First-principles data

* gas-phase dissociative ionization e⁻ + GaMe3(NHMe2) → GaMe2(NHMe2) + CH3⁺ + 2 e⁻: ωB97M-V//ωB97X-D3(BJ) (remark: not checked against measurements) thermochemical threshold energy at 0 K 13.12 eV
* aqueous reaction H2O2 + H14OSi9 (SMILES O[Si]12[SiH2][SiH]3[SiH2][SiH]([SiH2][SiH]1[SiH2]3)[SiH2]2) → H2O + H14O2Si9 (SMILES O[Si]12O[SiH2][SiH]3[SiH2][SiH]([SiH2][SiH]1[SiH2]3)[SiH2]2), undissociated solutes at 1 mol L⁻¹ in pure water, no explicit solvent molecules: ωB97M-V/SMD//B3LYP-D4 (remark: checked against only a few measurements) Gibbs energy of reaction at 25 °C -508.2 kJ/mol, electronic energy of reaction -525.0 kJ/mol
* palladium silicide (Pd2Si) [P-62m]: PBEsol + non-self-consistent spin-orbit coupling on rescaled r2SCAN geometries (remark: not checked against measurements) bulk ballistic conductance per area at 300 K (along [1-100]) 0.342 ×10¹⁵ S/m²
* amorphous oxide of In and Ga in the atomic ratio 2:1, In atom (neighbours O at 2.04, 2.07, 2.16, 2.19 and 2.28 Å; nearest metal In at 3.07 Å; 2.52 Å from the defect) at an O vacancy (charge +1; the missing O was bonded to 2 In and 2 Ga; nearest metals Ga at 1.8 Å, In at 2.5 Å, Ga at 2.6 Å, In at 2.8 Å and Ga at 3.4 Å): HSE06 on r2SCAN geometries (remark: not checked against measurements; a learned potential made the glass; it may ionize in a larger cell; this method's Ga and In couplings were 30 to 70% too small in two measured radicals; the isotropic part lacks core polarization; this form is never the stable one in HSE06) isotropic ¹¹⁵In hyperfine coupling 231 MHz, principal ¹¹⁵In hyperfine value (smallest in size) 216 MHz, principal ¹¹⁵In hyperfine value (middle in size) 219 MHz, principal ¹¹⁵In hyperfine value (largest in size) 259 MHz
* bare (0001) β-Si3N4, F atom (in F4W; bonded to W, and to Si of the surface) of reacted WF6 (split into F4W (on N and Si) and 2 × F (on Si)), θ = 0.67 nm⁻²: PBEsol ΔSCF on r2SCAN+rVV10 geometries (remark: its lab check passed, but had no case like this; the surface is metastable, as it has a lower form; other products may be lower) core-level F 1s binding energy (from the vacuum level of the adsorbate-free surface, calibrated to one measured line) 693.29 eV
* amorphous phase of In-Ga-Zn-O with 1:1:4 cation stoichiometry, Zn atom (bonded to 4 O; 3.87 Å from the defect) at an O vacancy (charge +2; the missing O was bonded to 1 In, 1 Ga and 2 Zn; nearest metals Ga at 2.0 Å, Zn at 2.1 Å, Zn at 2.6 Å, In at 2.7 Å and Zn at 3.2 Å): LAK on r2SCAN geometries (remark: such values missed their lab check; a learned potential made the glass; includes a lasting rearrangement of the glass) quadrupole coupling C_Q of ⁶⁷Zn -15.6 MHz
* α-aluminum oxide, ruthenium replacing aluminum, N↑ − N↓ equivalent to 1 μB at q = 0 and 0 μB at q = -1: HISS (remark: this method missed its lab check) transition level above valence band (0/-1) 4.93 eV, transition level below conduction band (0/-1) 4.52 eV
* the gas-phase dissociation MgH(OH)⁺ (rearranged) → Mg(OH) + H⁺: ωB97M-V//ωB97X-D3(BJ) (remark: not checked against measurements) dissociation energy at 0 K 9.21 eV
* amorphous In2O3, O atom (of a hydroxyl; neighbours In at 2.23 Å (which has 6 O), In at 2.26 Å (6 O), In at 2.29 Å (6 O); H at 0.973 Å; 0.97 Å from the defect) at interstitial H (charge -1; as a hydroxyl; nearest metals In at 2.7 Å, In at 2.9 Å, In at 2.9 Å, In at 3.0 Å and In at 3.2 Å): LAK on r2SCAN geometries (remark: such values missed their lab check; a learned potential made the glass; the structure isn't a minimum in HSE06; it may ionize in a larger cell; metals trap two of the electrons, and in HSE06 such forms are almost never as stable as charge +1; includes a lasting rearrangement of the glass) quadrupole coupling C_Q of ¹⁷O -5.88 MHz, field-gradient asymmetry η 0.05
* cobalt disilicide (CoSi2) [Fm-3m], free-standing [110] nanowire (d = 1.01 nm), 24 atoms per unit cell, composition Co8Si16, T = 300 K, transport along the wire axis: RPBE on rescaled r2SCAN geometries (remark: not checked against measurements; the k-mesh may miscount a channel; run without spin, though it may be magnetic) ballistic conductance 4.95 G₀, ballistic conductance per cross-sectional area 0.468 ×10¹⁵ S/m², ratio to the bulk's ballistic conductance per area 0.597, ratio to the bulk's conductivity (at the same constant relaxation time) 0.271
* amorphous In-Ga-Zn oxide (In:Ga:Zn = 2:1:1), O atom (neighbours Zn at 1.87 Å (which has 4 O), In at 2.16 Å (6 O), In at 2.25 Å (5 O), In at 2.26 Å (5 O); 2.75 Å from the defect) at an O vacancy (charge +2; the missing O was bonded to 3 In and 1 Zn; nearest metals In at 2.2 Å, In at 2.2 Å, In at 2.4 Å, Zn at 2.9 Å and In at 3.6 Å): LAK ΔSCF on r2SCAN geometries (remark: not checked against measurements; a learned potential made the glass; includes a lasting rearrangement of the glass; without the cell's charged background, about 0.2 eV higher per unit of positive charge) core-level O 1s binding-energy shift (relative to its element's mean in the defect-free film) 0.61 eV
* gas-phase dissociative ionization e⁻ + IrMe2 → IrMe + CH3⁺ + 2 e⁻: ωB97M-V//ωB97X-D3(BJ) (remark: not checked against measurements) thermochemical threshold energy at 0 K 12.34 eV
* the reaction MoH(CO)3* → Mo(CO)3* + H* on Mo(110): rev-vdW-DF2 (remark: this method puts whole depositions too far uphill) reaction energy (each species adsorbed separately) -0.50 eV
* Cl dopant at the O site of amorphous Ga-Zn-O with cation ratio Ga:Zn = 1:5, at an O site with original bond lengths of 1.82 and 1.84 Å (Ga–O) and 1.98 Å (Zn–O), E_F at the CBM, relative to ½Cl2 and ½O2: HSE06 (relaxed in HSE06) (remark: a learned potential made the glass; not checked against measurements; one site in one model) formation energy (charge +1) 2.31 eV
* gas-phase dissociative electron attachment e⁻ + SnMe3(Me-amd) → SnMe2(Me-amd)⁻ (rearranged) + CH3, Me-amd: N,N'-dimethylacetamidinato: B2GP-PLYP-D3(BJ)//ωB97X-D3(BJ) (remark: not checked against measurements) thermochemical threshold energy at 0 K 0.96 eV
* amorphous Ga2O3 (a-Ga2O3), Ga atom (bonded to 4 O; 2.92 Å from the defect) at interstitial H (charge -1; as H on metal; nearest metals Ga at 1.5 Å, Ga at 2.9 Å, Ga at 2.9 Å, Ga at 3.0 Å and Ga at 3.3 Å): LAK on r2SCAN geometries (remark: such values missed their lab check; a learned potential made the glass; usually not the lowest form at this charge) quadrupole coupling C_Q of ⁷¹Ga -21.8 MHz
* third transition state in the aqueous cleavage of the Si-N bond of SiF3-N(SiH3)2 (a cluster model of silicon nitride) by HO2⁻ (keeping its O-O bond), 3 further explicit waters, etchant at 1 mol/L, associative path; at this point: 4 H transfers: B3LYP-D4/C-PCM Si-N distance (bond to the leaving group) 1.896 Å, magnitude of the imaginary frequency 522 cm-1
* bare tungsten(110), reaction ZrCl4 → ZrCl3* + Cl* at a full inhibitor layer of butanethiol (bound by BuSH → C4H9* + S* + ½ H2; 2.7 per nm²), less one molecule per cell,, 1.48 nm² slab cell, gas phase at 10 Pa: transition-state theory on optB88-vdW//r2SCAN+rVV10 (remark: not checked against measurements; no saddle was found; the products lie above the transition state; with estimated vibrations) log10 of the forward rate per site in s⁻¹, ignoring the reverse reaction (250 °C) 4.2
* hydroxylated m-ZrO2(-111) surface (4.5 bridging OH/nm²), HfCl4 adsorbed on a full inhibitor layer of acetylacetone (enol) (bound by Hacac + OH* → C5H7O2* + H2O; 3.0 per nm²), 1.33 nm² of surface per supercell: transition-state theory on HSE06-D3(BJ)//r2SCAN+rVV10 (remark: not checked against measurements; the adsorbed precursor has a lower state, perhaps behind a barrier; with estimated vibrations) log10 of the rate constant of molecular desorption in s⁻¹ (150 °C) 12.0, log10 of the rate constant of molecular desorption in s⁻¹ (250 °C) 12.8
* gas-phase dissociative ionization e⁻ + Zn(SiMe3)2 → Zn(SiMe3) + SiMe3⁺ + 2 e⁻: PBE0-D3(BJ)//ωB97X-D3(BJ) (remark: not checked against measurements) thermochemical threshold energy at 0 K 8.81 eV
* copper (Cu) [Fm-3m], shear plane (111), shear direction [11-2], constant isotropic confining pressure 8 GPa, all other stresses relaxed, stress and strain zeroed after pressurization: RPBE true shear stress (at 15.8% shear strain) 2.26 GPa, true shear stress (at 17.5% shear strain) 2.15 GPa
* cobalt (Co) [Fm-3m], nitrogen interstitial defect, ferromagnetic host, most favorable position, nitrogen adjacent to 6 cobalt atoms, supplied by NH3 giving off H2: PBEsol on rescaled RPBE geometries (remark: the same calculation in RPBE missed its lab check on heats of solution) solution energy (without zero-point energy) 0.94 eV, solution energy (with zero-point energy from RPBE) 0.52 eV
* adsorbed CH3NCH2 on Al/Ir-terminated IrAl(110): rev-vdW-DF2 (remark: this method missed its lab check on binding energies) harmonic free energy of adsorption at 10 Pa (200 °C) -0.25 eV, harmonic free energy of adsorption at 10 Pa (300 °C) 0.03 eV, harmonic free energy of adsorption at 10 Pa (400 °C) 0.31 eV
* w-GaN:B with B at 2.08% of cation sites, fully relaxed Ga47BN48 supercell, one special quasi-random structure: DFT-LDA (remark: not checked against measurements) static permittivity perpendicular to c (at fixed strain) 9.76, static permittivity along c (at fixed strain) 10.73
* amorphous phase of In-Ga-Zn-O with 1:3:2 cation stoichiometry, O atom (bonded to 2 Ga and 2 Zn; 2.48 Å from the defect) (the lower in coupling of 2 such) at an O vacancy holding two H (charge 0; as two H on metals; the missing O was bonded to 1 Ga and 3 Zn; nearest metals Ga at 1.8 Å, Zn at 2.0 Å, Zn at 2.2 Å, Zn at 2.2 Å and Ga at 3.0 Å): HSE06 on r2SCAN geometries (remark: such values missed their lab check; a learned potential made the glass) quadrupole coupling C_Q of ¹⁷O -3.88 MHz
* baddeleyite-type hafnia, oxygen self-interstitial, in the q = +2 charge state: r2SCAN meta-GGA Bader charge of O (one atom 0.0 Å from the defect's centre) -0.15 e, Bader charge of O (mean over 2 atoms 1.5 Å from the defect's centre) -0.70 e, Bader charge of Hf (one atom 2.3 Å from the defect's centre) 2.62 e, Bader charge of O (mean over 2 atoms 2.4 Å from the defect's centre) -1.27 e, Bader charge of Hf (one atom 2.6 Å from the defect's centre) 2.67 e, Bader charge of O (one atom 2.6 Å from the defect's centre) -1.34 e
* an isolated pair of neutral Ga and Ag atoms, lowest electronic state found, relative to the separate atoms: scalar-relativistic LDA (remark: not checked against measurements) interaction energy (1.3 Å apart) 38.35 eV, interaction energy (1.4 Å apart) 23.20 eV, interaction energy (1.5 Å apart) 13.61 eV, interaction energy (1.6 Å apart) 7.488 eV, interaction energy (1.8 Å apart) 1.054 eV, interaction energy (2 Å apart) -1.538 eV
* R3m-phase InGaZnO4 doped on the Zn site at Hf/(Hf + Zn) = 25 at.% (3.1×10²¹ Hf atoms/cm³), crystal with separate Ga and Zn layers, neutral dopants in a periodic supercell, undoped r2SCAN lattice parameters, without SOC: HSE06 on r2SCAN geometries (remark: this method missed its lab check) optical effective mass of the electrons 0.728 m_e, unscreened plasma energy 3.41 eV
* indium(III) phosphide (InP) [F-43m], ordered alloy with gallium at a site fraction x = 1/4 on the indium sublattice, neutral In3GaP4 supercell, space group P-43m, uniaxial tension along [111], all other stress components relaxed: r2SCAN meta-GGA distance between the Ga-P neighbours that the load stretches most (at 0% tensile strain) 2.397 Å, distance between the Ga-P neighbours that the load stretches most (at 1% tensile strain) 2.412 Å, distance between the Ga-P neighbours that the load stretches most (at 2.5% tensile strain) 2.436 Å, distance between the Ga-P neighbours that the load stretches most (at 5% tensile strain) 2.483 Å, distance between the Ga-P neighbours that the load stretches most (at 7.5% tensile strain) 2.539 Å, distance between the Ga-P neighbours that the load stretches most (at 10% tensile strain) 2.606 Å
* gas-phase dissociation SiMe3(O2CH)⁺ → SiMe2(O2CH)⁺ + CH3: ωB97M-V//ωB97X-D3(BJ) (remark: not checked against measurements) dissociation energy at 0 K 0.27 eV
* aqueous equilibrium [InF2(H2O)4]⁺ + F⁻ ⇌ [InF3(H2O)4]: r2SCAN-D4/SMD//B3LYP-D4 with no outer waters (remark: the same calculation in ωB97M-V/SMD missed its lab check; the method's mean absolute error on like measurements is 8.8 log units; a structure keeps a stray imaginary mode) log10 of the binding constant at 25 °C 15.0
* SrZn2Ge2 [I4/mmm], r2SCAN-optimized geometry: HSE06 + Boltzmann transport with a constant mean free path (remark: not checked against measurements) transverse orbital magnetoresistance Δρ/ρ (averaged over three axes, with field times mean free path at 100 T nm) 4.0 %, transverse orbital magnetoresistance Δρ/ρ (averaged over three axes, with field times mean free path at 1000 T nm) 100 %, longitudinal orbital magnetoresistance Δρ/ρ (averaged over three axes, with field times mean free path at 100 T nm) 2.0 %, longitudinal orbital magnetoresistance Δρ/ρ (averaged over three axes, with field times mean free path at 1000 T nm) 24 %